| formula | symmetry | case | method | result |
|---|---|---|---|---|
| SrAuGe | P-6m2, No. 187 | NSP calculation | DFT (r2SCAN) | G 27 GPa; E-modulus 70 GPa |
| BaZnNpN3 | P21/m, No. 11 | - | DFT (r2SCAN) | G 47.2 GPa; E-modulus 121 GPa |
| CsGaSi3As4 | Cm, No. 8 | - | DFT (r2SCAN) | G 20 GPa; E-modulus 51 GPa |
| Y2NiIr6 | R-3m, No. 166 | - | DFT (r2SCAN) | G 87 GPa; E-modulus 233 GPa |
| skutterudite CoAs3 | Im-3 | - | DFT (r2SCAN) | G 97.1 GPa; E-modulus 231 GPa |
| VCr2Si6 | C222 | - | DFT (r2SCAN) | G 171.2 GPa; E-modulus 401 GPa |
| LiAu2 | Fd-3m | - | DFT (r2SCAN) | G 30 GPa; E-modulus 80 GPa |
| Fe2As (diiron arsenide) | P4/nmm, No. 129 | - | DFT (r2SCAN) | G 34 GPa; E-modulus 91 GPa |
| NaAu3Tl2As2 | R3m | no spin | r2SCAN+rVV10 | G 10 GPa; E-modulus 27 GPa |
| ZrCoH3 (zirconium cobalt hydride) | Cmcm, No. 63 | NSP calculation | DFT-PBE | G 67 GPa; E-modulus 177 GPa |
| HoPt2Ge2 | P21/c, No. 14 | - | DFT-PBE | G 31.2 GPa |
| Cs2PbHgF6 | Fm-3m | - | DFT (r2SCAN) | G 17 GPa; E-modulus 45 GPa |
| Eu2ON | P4/mmm, No. 123 | - | DFT (r2SCAN) | G 71 GPa; E-modulus 177 GPa |
| LaThI | P63mc, No. 186 | - | r2SCAN+rVV10 | G 22 GPa; E-modulus 57 GPa |
| Sc(HF2)F2 | C2/m | - | DFT (r2SCAN) | G 20 GPa; E-modulus 49 GPa |
| TlLuMg3S5 | R3m, No. 160 | - | r2SCAN+rVV10 | G 23 GPa; E-modulus 60 GPa |
| SnCl2F2 (tin dichloride difluoride) | Cmce, No. 64 | - | r2SCAN+rVV10 | G 13 GPa; E-modulus 31 GPa |
| Eu2Be3SiP2 | P3m1, No. 156 | - | DFT (r2SCAN) | G 57 GPa; E-modulus 136 GPa |
| Zr3Ni2CuAl3 | P-62m, No. 189 | - | DFT (r2SCAN) | G 44 GPa; E-modulus 120 GPa |
| Sc3CuAu2Al3 | P-62m, No. 189 | - | DFT (r2SCAN) | G 52 GPa; E-modulus 135 GPa |
| RuBe3 | P63/mmc, No. 194 | - | DFT (r2SCAN) | G 48 GPa; E-modulus 132 GPa |
| TlAuCl2 | I4/mcm | - | r2SCAN+rVV10 | G 7 GPa; E-modulus 18 GPa |
| ZnNiF4 | Cmmm, No. 65 | - | DFT (r2SCAN) | G 40 GPa; E-modulus 107 GPa |
| Ho2Au5 | C2/m | - | DFT-PBE | G 27.8 GPa; E-modulus 76 GPa |